DFT results

formula	case	functional	remark	transition-state destabilization relative to the clean surface, both energies referenced to the gas (positive = less stable) [eV]
reaction Ru(dmbd)(CO)3* → Ru(dmbd)(CO)2* + CO* on Ru(0001) precovered with 3.8 NH per nm²	1.59 nm² cell, dmbd: 2,3-dimethylbutadiene	RPBE//rev-vdW-DF2	it binds differently on the clean surface	1.06
H2* → 2 H* on C6H6-precovered Mo(110) (1.1 C6H6/nm²)	simulation cell of 1.75 nm² in the surface plane	optB88-vdW//rev-vdW-DF2	the same calculation in rev-vdW-DF2 missed its lab check on clean surfaces' barriers; the clean surface's cell may differ in width	0.01
elementary step O2* → 2O* on Ir(111) in the presence of 3.1 acac* per nm²	1.61 nm² cell, acac: acetylacetonate	rev-vdW-DF2	this method missed its lab check on clean surfaces' barriers; the layer has a lower arrangement that the search missed; the barrier may be far too high, as the path may not begin at the reactant's lowest pose; counts from the reactant's rearranged layer; the top may be too high, as its layer is in a higher form than the reactant's; the search may have missed a lower arrangement of the layer; the clean surface's cell may differ in width	0.38